Within r²SCAN, the Ga₂Al₃BiSb₃As (111) surface (space group P1, No. 1) is found to have a surface formation energy of 0.65 J m-2.
The (110) surface of chalcopyrite CuAlS2 (space group I-42d) was studied in r²SCAN, where its surface formation energy equals 0.64 J m-2.
the MgCu2-type BaPd₂ (100) surface was studied in r²SCAN+rVV10, where its surface formation energy equals 1.18 J m-2.
Within r²SCAN+rVV10, the Na₂Sn₂Br₃Cl₃ (2-1-16) surface (space group R3, No. 146) is found to have a surface formation energy of 0.21 J m-2.
the Y₄BiMgSe₄ (100) surface (space group I4/m, No. 87) was studied in r²SCAN+rVV10, where its surface formation energy equals 0.79 J m-2.
the Zn₂Ge₅N₈ (100) surface (space group P-42m, No. 111) was studied in r²SCAN, where its surface formation energy equals 2.21 J m-2.
Within r²SCAN+rVV10, the Cd₄SiAs₄ (110) surface (space group P-42₁c, No. 114) is found to have a surface formation energy of 0.35 J m-2.
Within r²SCAN, the CuB₃SeS₃ (110) surface (space group C2/m, No. 12) is found to have a surface formation energy of 0.43 J m-2.
the Ca₆Al₄Sb₇As (10-1) surface (space group Pm, No. 6) was studied in r²SCAN, where its surface formation energy equals 0.63 J m-2.
Within r²SCAN+rVV10, the Fe₂Se₃S (120) surface (space group Pmn2₁, No. 31) (spin-paired calculation) is found to have a surface formation energy of 1.06 J m-2.
the CoOs₂As₄P₂ (001) surface (space group P-1, No. 2) (spin-paired calculation) was studied in r²SCAN, where its surface formation energy equals 1.19 J m-2.
Within r²SCAN, the Nb₃Mo₂B₁₂ (01-18) surface (space group R-3m, No. 166) is found to have a surface formation energy of 2.65 J m-2.